Simulation summary

rhombohedral Ca3SiO5 in R3m, electrons | r2SCAN with spin–orbit coupling | Seebeck coefficient at 900 K (doping 1e+18 per cm³) -546 μV/K | Seebeck coefficient at 900 K (doping 1e+19 per cm³) -349 μV/K | Seebeck coefficient at 900 K (doping 1e+20 per cm³) -165 μV/K
rhombohedral Mg2BaLi2Ge2 in #166, negative charge carriers (e⁻) | r2SCAN with spin–orbit coupling (remark: The undoped crystal's own electrons and holes change the coefficient by 10 μV/K or more up to 10²⁰ per cm³ at 300 K, up to 10²⁰ at 600 K and up to 10²⁰ at 900 K, and the second set's often at heavier doping and lower temperature too. Those values hang on the overlap, and on giving electrons and holes the same relaxation time. r2SCAN can close a real gap. HSE06 gives these bands no gap) | Seebeck coefficient at 900 K (doping 1e+18 per cm³) -38 μV/K | Seebeck coefficient at 900 K (doping 1e+19 per cm³) -41 μV/K | Seebeck coefficient at 900 K (doping 1e+20 per cm³) -66 μV/K | Seebeck coefficient at 900 K (doping 1e+21 per cm³) -81 μV/K
tetragonal Sn3Ba5 in #140, negative charge carriers (e⁻) | HSE06 with spin–orbit coupling | Seebeck coefficient at 900 K (doping 1e+18 per cm³) 28 μV/K | Seebeck coefficient at 900 K (doping 1e+19 per cm³) 26 μV/K | Seebeck coefficient at 900 K (doping 1e+20 per cm³) 7 μV/K | Seebeck coefficient at 900 K (doping 1e+21 per cm³) -67 μV/K
RuMo2Se4 in P-1, holes | HSE06 with spin–orbit coupling | Seebeck coefficient at 900 K (doping 1e+18 per cm³) 424 μV/K | Seebeck coefficient at 900 K (doping 1e+19 per cm³) 413 μV/K | Seebeck coefficient at 900 K (doping 1e+20 per cm³) 232 μV/K | Seebeck coefficient at 900 K (doping 1e+21 per cm³) 99 μV/K